According to DFT-r2SCAN, Pd6PtCu5 (space group P2/m) has a states at the Fermi level per eV per atom of its element (Pd 4d) of 0.75, a states at the Fermi level per eV per atom of its element (Pt 5d) of 1.25 and a states at the Fermi level per eV per atom of its element (Cu 3d) of 0.21.
According to r²SCAN+rVV10, KAg₂AcI₆ (space group R-3) has a nearest neighbours (Ag–I) of 2.75 Å, a nearest neighbours (Ac–I) of 3.26 Å and a nearest neighbours (K–I) of 3.40 Å.
According to DFT-r2SCAN, BaZnO₂ (space group Cmcm) has an electron density of states mass of 0.36 m_e, an effective density of conduction states at 300 K of 5.4e+18 per cm³, a distance to the next conduction band of 1.22 eV, a hole mass of 2.1 m_e, a hole density of states mass of 5.3 m_e and an effective density of valence states at 300 K of 3e+20 per cm³.
At the DFT-r2SCAN level, PdSn(BO₃)₂ (space group P-1) shows an elastic constant (C45) of 5.1 GPa, an elastic constant (C46) of -9.0 GPa and an elastic constant (C56) of -41.2 GPa.
At the DFT-r2SCAN level, SrLa2Rh4As4 (space group Pmmm) shows an energy of formation of -1.10 eV per atom.
According to DFT-r2SCAN, Ta₆Mo₃Fe (space group P2₁/m) has a states at Fermi level with spin-orbit coupling of 0.63 per eV per atom.
At the DFT-r2SCAN level, Li₄PdSn (space group Cmcm) shows a states at Fermi level with spin-orbit coupling of 0.26 per eV per atom.
At the DFT-r2SCAN level, LaPt₄Zn (space group P-6m2) shows an energy of formation of -0.86 eV per atom.
At the DFT-r2SCAN level, Gd₄NCl₅ (space group C2/m) shows a mean electron mass of 0.32 electron masses.
According to r²SCAN+SOC, C3H5N5O3Zn (space group Cc) has a valence spin splitting of 2 meV and a conduction spin splitting of 0.00 meV.
At the GW (G0W0 from r²SCAN) level, Ba₂Ta₂O₇ (space group Imma) shows a computed band gap of 4.92 eV.
According to r²SCAN+U, TlNiTc₂O₈ (space group C2/m) has a computed whole band gap of the insulating spin of 3.04 eV.
At the r²SCAN+U level, CaCrAs₂O₇ (space group P2₁/c) shows a distance to the next valence band of its spin of 0.00 eV.
At the DFT-r2SCAN level, YHg₂ (space group P6/mmm) shows a shear modulus of 34.5 GPa, a Young's modulus of 89.4 GPa, a Poisson ratio of 0.30, a density of 11.4 g/cm³, a hydrostatic bulk modulus of 70.2 GPa and a universal anisotropy index of 0.35.
At the r²SCAN+SOC level, Ni21B6Sb2 (space group Fm-3m) shows a spin magnetisation of 0.07 T.
At the DFT-r2SCAN level, HfMoGa (space group Imma) shows a resistivity times mean free path along worst axis of 13.8 ×10⁻¹⁶ Ω m².